First-principles data

Crystal & Symmetry & Theory & Result \\
\hline
Ti4Sn2CO & P-3m1 & DFT-r2SCAN & width of hyperbolic range 0.00 eV; mean interband ε2 from 800 to 2500 nm 33 \\
Zn$_{4}$InSn & F$\bar{4}$3m & DFT-r2SCAN & field gradient Vzz (Zn) -2.79 ×10²¹ V/m²; field gradient's asymmetry (Zn) 0.00; quadrupole coupling size (Zn) 8.24 MHz; highest NQR line (Zn) 2.47 MHz; field gradient Vzz (In) 0.00 ×10²¹ V/m²; field gradient Vzz (Sn) 0.00 ×10²¹ V/m² \\